Calculations on an isolated Ta adatom on Nb(100) with DFT (PBEsol) (remark: the same calculation in r2SCAN+rVV10 missed its lab check on barriers) yield a hopping diffusion barrier in the easiest direction of 0.957 eV.
With DFT (PBEsol), we obtain for a single Ru adatom on Au(111) under 1.5% of biaxial compression (remark: not checked against measurements) a hopping diffusion barrier in the easiest direction of 0.085 eV.
Calculations on an isolated Ni adatom on W(211) with DFT (PBEsol) (remark: the same calculation in r2SCAN+rVV10 missed its lab check on barriers; the search for paths was incomplete) yield a hopping diffusion barrier in the easiest direction of 0.501 eV and a hopping diffusion barrier in the second easiest direction of 1.287 eV.
Calculations on an isolated Ag adatom on strained Cu(111) (in-plane ε_xx = ε_yy = −1.5%) with RPBE (remark: not checked against measurements) yield a hopping diffusion barrier in the easiest direction of 0.033 eV.
With RPBE, we obtain for a single Os adatom on Ir(100) (remark: the same calculation in r2SCAN+rVV10 missed its lab check on barriers) a hopping diffusion barrier in the easiest direction of 1.291 eV and a barrier for exchange with a surface atom of 0.494 eV.
Calculations on a single W adatom on Rh(111) under 3% of biaxial tension with DFT (PBEsol) (remark: not checked against measurements) yield a hopping diffusion barrier in the easiest direction of 0.474 eV.
Calculations on a single Mn adatom on graphene under 1.5% of biaxial tension with r2SCAN+rVV10 (remark: this method missed its lab check on barriers) yield a hopping diffusion barrier in the easiest direction of 0.127 eV.
Calculations on Ni adatom on monolayer WSe2, biaxial tensile strain ε = 3%, single-adatom limit with HSE06//r2SCAN+rVV10 (remark: the same calculation in r2SCAN+rVV10 missed its lab check on barriers; the adatom is metastable, as it's lower once it enters or rearranges the surface) yield a hopping diffusion barrier in the easiest direction of 0.915 eV.